compound & system & method & remark & energy required to remove the adatom from the surface to vacuum as a free atom [eV] \\
\hline
a single Ti adatom on monolayer MoSe2 & unreacted with the surface & rev-vdW-DF2 & the same calculation in r2SCAN+rVV10 missed its lab check & 2.19 \\
lone rhenium adatom on otherwise adsorbate-free β-Mo$_2$N(001) & without surface reaction & RPBE & the same calculation in r2SCAN+rVV10 missed its lab check; rests on an intact structure that is metastable against reacting with the surface & 4.29 \\